According to PBE+D3(BJ), BaSrO20 in P422 (+1% uniaxial strain along [110]) has an avg. transverse strain εT of -0.348 %.
According to DFT-PBEsol, trigonal In₂ScAlAs₄ in #156 has a CBM effective mass of 0.07 m_e.
According to PET-MAD-S 1.6 (machine-learned potential), monoclinic Pb₄Zn₂SeTe₅ in #6 (remark: without LO-TO splitting) has a highest optical phonon frequency at Γ of 216 cm^-1.
At the DFT-PBEsol level, monoclinic RuRh₃Co₂ in #12 shows a density of states within about 0.2 eV of the Fermi energy of 1.452 states/eV per atom, a spin polarisation near the Fermi level of 1.88 % and a largest local magnetic moment (spin contribution) of 1.156 μ_B.
At the r2SCAN+rVV10 level, W2Mo2Se7Te in Cm (-0.75% biaxial strain in the (100) plane) shows a largest Se–ligand distance in the first coordination shell of 2.535 Å and an out-of-plane strain ε⊥ for the (100) orientation of 0.375 %.
At the DFT-PBE level, K2NiF4-type Sr₂HfO₄ (ε = +2% along [100], all other strain components zero) shows a calculated minimum vertical band gap of 3.790 eV.
According to GW (G₀W₀@PBEsol), rhombohedral tungsten trioxide in #167 has a calculated minimum vertical band gap of 1.137 eV. Experiment gives WO3 (P21/c) a smallest direct gap of 3.5 eV (direct optical gap, photoelectrochemical).
At the DFT-PBEsol level, hexagonal ScAl₂As₃ in #187 shows a volume per atom of 18.7 Å3/atom.